crystal; symmetry; system; functional; static dielectric constant; lab value
wurtzite BeO; P63mc; +1% biaxial strain in the (0001) plane; PBEsol; 7.3; unstrained BeO (P63mc): static permittivity = 6.7 (ceramic)
ordered Sc0.25Ga0.25Al0.5N; P-42m; at 15 GPa; PBEsol; 9.7; -
2H-carborundum; P6_3mc; +0.5% uniaxial strain along [0001]; PBE; 10.6; unstrained SiC (phase not stated, 6-layer polytype): static permittivity = 9.7 (given for both 3C and 6H polytypes)
wurtzite BeTe; P63mc; -1.2% biaxial strain in the (0001) plane; PBE; 8.4; -
HfZrO4; P-4m2; -1.2% biaxial strain in the (001) plane; PBEsol; 41.2; Hf0.5Zr0.5O2 (alloy, Pca21): static permittivity = 36 (10 nm film, 1 kHz, zero bias, oxygen-rich (10 s ozone dose), ferroelectric, small-signal capacitance)
ordered Mg0.5Cd0.5S; P3m1; -1% uniaxial strain along [11-20]; PBEsol; 7.9; -
lithium nitrate; R-3c; -; PBEsol; 7.0; -
rubidium hexafluorozirconate; P-3m1; -; PBE; 10.1; -
antiperovskite Na3OCl; -; -1% biaxial strain in the (111) plane; PBEsol; 14.9; -
alpha-trigermanium tetranitride; -; -; PBE; 10.1; Ge3N4 (phase not stated): static permittivity = 6.5 (film)
CuAu-ordered Ga0.5Al0.5N; -; -3% uniaxial strain along [001], other dimensions held; PBEsol; 9.0; -
YGaAl2N4; P3m1; -3% uniaxial strain along [0001]; PBE; 11.3; -